DFT results

formula  space group  theory  remark  ΔE_mix vs. R3m BeZnTe2 and R3m BeZnS2 [meV atom⁻¹]
Be1 S1 Te1 Zn1  Cm  HSE06 hybrid DFT  doubtful: it includes the strain energy of another functional's geometry  66.08